{"compound": "orthorhombic PtSi", "space_group": "Pnma", "system": "arsenic dopant on a silicon site (As_Si), 1 of 16 replaced", "method": "DFT-r2SCAN", "substitutional energy [eV]": 1.21}
{"compound": "HgZnS2", "space_group": "P3m1", "system": "In substituting for Hg (site 2 of 3), 1 in 9", "method": "DFT (LDA)", "remark": "doubtful: it includes the strain energy of another functional's geometry", "substitutional energy [eV]": 0.00}
{"compound": "intermetallic LaNi₄Al", "space_group": "P6̄m2", "system": "indium dopant on an aluminum site (In_Al), 1 of 6 replaced", "method": "PET-MAD-S 1.6 (machine-learned potential)", "substitutional energy [eV]": 1.06}
{"compound": "ordered SnS₁.₅Se₀.₅", "space_group": "R3̄m", "system": "bismuth dopant on a selenium site (Bi_Se), 1 of 4 replaced", "method": "DFT-PBE", "remark": "doubtful: it includes the strain energy of another functional's geometry", "substitutional energy [eV]": 1.60}
{"compound": "diamond-cubic Ge", "space_group": "Fd-3m", "system": "B substituting for Ge, 1 in 32", "method": "DFT (LDA)", "substitutional energy [eV]": 0.81}
{"compound": "Sn2GeSiO8", "space_group": "Imm2", "system": "Al substituting for Sn (site 1 of 2), 1 in 8", "method": "PET-MAD-S 1.6 (machine-learned potential)", "substitutional energy [eV]": -2.43}
{"compound": "intermetallic Au₃CuIn₂", "space_group": "P4mm", "system": "mercury dopant on a gold site (Hg_Au) (next to 1 Au, 4 Cu and 5 In), 1 of 12 replaced", "method": "PET-OMAD-S (machine-learned potential)", "substitutional energy [eV]": 0.41}
{"compound": "face-centered cubic Pt", "system": "substitutional palladium dopant (Pd_Pt), 1 of 27 replaced", "method": "DFT-PBE", "substitutional energy [eV]": -0.09}
{"compound": "KNO₃", "space_group": "R3m", "system": "barium dopant on a potassium site (Ba_K), 1 of 7 replaced", "method": "PBE+D3", "remark": "doubtful: it includes the strain energy of another functional's geometry", "substitutional energy [eV]": -0.95}
{"compound": "HfNbO4", "space_group": "P-4m2", "system": "Si substituting for Hf, 1 in 4", "method": "PET-MAD-S 1.6 (machine-learned potential)", "substitutional energy [eV]": 2.73}
{"compound": "Pt3Pd2", "space_group": "C2/m", "system": "Li substituting for Pd, 1 in 12", "method": "DFT-PBEsol", "substitutional energy [eV]": -1.24}
{"compound": "hafnium niobium aluminum carbide HfNbAlC", "space_group": "P3̄m1", "system": "boron dopant on a carbon site (B_C) (next to 6 Hf), 1 of 8 replaced", "method": "r2SCAN+SOC", "remark": "doubtful: it includes the strain energy of another functional's geometry", "substitutional energy [eV]": 1.55}
{"compound": "Ga3AlSb2As2", "space_group": "P-4m2", "system": "Be substituting for Al, 1 in 4", "method": "PBEsol+D3(BJ)", "remark": "doubtful: it includes the strain energy of another functional's geometry", "substitutional energy [eV]": 0.64}
{"compound": "intermetallic MnPd₂", "space_group": "Pnma", "system": "cobalt dopant on a manganese site (Co_Mn), 1 of 8 replaced", "method": "DFT-PBEsol", "substitutional energy [eV]": 1.06}
{"compound": "ordered Ga₀.₂₅Al₀.₇₅N", "space_group": "P4̄3m", "system": "lead dopant on an aluminum site (Pb_Al), 1 of 12 replaced", "method": "DFT-PBEsol", "substitutional energy [eV]": 6.28}
{"compound": "WSSe", "space_group": "P3m1", "system": "arsenic dopant on a sulfur site (As_S) (site 1 of 4), 1 of 16 replaced", "method": "rev-vdW-DF2", "remark": "doubtful: it includes the strain energy of another functional's geometry", "substitutional energy [eV]": 2.13}
{"compound": "MoWS₃Se", "space_group": "Pm", "system": "phosphorus dopant on a selenium site (P_Se) (next to 2 Mo and 1 W), 1 of 4 replaced", "method": "PET-OMAD-S+D3(BJ) (machine-learned potential)", "substitutional energy [eV]": 0.92}
{"compound": "C15 TaV2", "space_group": "Fd-3m", "system": "Ti substituting for Ta, 1 in 8", "method": "DFT-PBE", "remark": "doubtful: it includes the strain energy of another functional's geometry", "substitutional energy [eV]": 0.64}
{"compound": "ordered Sn₀.₇₅Ge₀.₂₅O₂", "space_group": "Cmmm", "system": "antimony dopant on a tin site (Sb_Sn) (site 1 of 2), 1 of 6 replaced", "method": "PET-OMat-S (machine-learned potential)", "substitutional energy [eV]": 1.22}
{"compound": "HfMoN2", "space_group": "P-6m2", "system": "B substituting for N, 1 in 18", "method": "DFT-PBEsol", "substitutional energy [eV]": 1.50}
{"compound": "AlGa₂N₂As", "space_group": "P3m1", "system": "magnesium dopant on an aluminum site (Mg_Al), 1 of 4 replaced", "method": "DFT-PBE", "remark": "doubtful: it includes the strain energy of another functional's geometry", "substitutional energy [eV]": -0.52}
{"compound": "FeSi-type RuSi", "space_group": "P213", "system": "Ge substituting for Si, 1 in 16", "method": "DFT-PBE", "remark": "doubtful: it includes the strain energy of another functional's geometry", "substitutional energy [eV]": 0.83}
{"compound": "TaWN2", "space_group": "Pmm2", "system": "O substituting for N (next to 6 Ta), 1 in 12", "method": "DFT-PBE", "substitutional energy [eV]": -0.04}
{"compound": "cubic Laves phase V₂Zr", "system": "scandium dopant on a zirconium site (Sc_Zr), 1 of 8 replaced", "method": "DFT-r2SCAN", "substitutional energy [eV]": 0.69}
{"compound": "cobalt copper oxide CoCuO₄", "space_group": "Cmmm", "system": "zinc dopant on a copper site (Zn_Cu), 1 of 4 replaced", "method": "DFT-PBEsol", "substitutional energy [eV]": -0.91}
{"compound": "intermetallic Fe₂CoNi₅", "space_group": "Pmmm", "system": "aluminum dopant on an iron site (Al_Fe), 1 of 8 replaced", "method": "SevenNet-l3i5 (machine-learned potential)", "substitutional energy [eV]": -1.43}
{"compound": "potassium zirconium oxide K₂ZrO₃", "space_group": "Pnma", "system": "barium dopant on a potassium site (Ba_K), 1 of 8 replaced", "method": "DFT-PBEsol", "substitutional energy [eV]": 0.16}
{"compound": "SnSSe", "space_group": "P1", "system": "aluminum dopant on a tin site (Al_Sn) (next to 5 S and 1 Se), 1 of 8 replaced", "method": "vdW-DF-cx", "remark": "doubtful: it includes the strain energy of another functional's geometry", "substitutional energy [eV]": -0.64}
{"compound": "trigonal Te", "space_group": "P3121", "system": "Bi substituting for Te, under +1.2% of biaxial strain in the (0001) plane, 1 in 27", "method": "DFT-r2SCAN", "remark": "doubtful: it includes the strain energy of another functional's geometry", "substitutional energy [eV]": -0.05}
{"compound": "ordered MoS₀.₅Se₁.₅", "space_group": "P3m1", "system": "antimony dopant on a selenium site (Sb_Se) (site 1 of 3), 1 of 12 replaced", "method": "MACE-MPA-0+D3(BJ) (machine-learned potential)", "substitutional energy [eV]": 1.46}
{"compound": "LaB₄C₂", "space_group": "Amm2", "system": "chlorine dopant on a carbon site (Cl_C), 1 of 8 replaced", "method": "DFT-PBEsol", "remark": "doubtful: it includes the strain energy of another functional's geometry", "substitutional energy [eV]": 0.97}
{"compound": "lead hafnium oxide PbHfO₃", "space_group": "Pbam", "system": "antimony dopant on a lead site (Sb_Pb) (4-fold site), 1 of 8 replaced", "method": "DFT-PBE", "remark": "doubtful: it includes the strain energy of another functional's geometry", "substitutional energy [eV]": 2.18}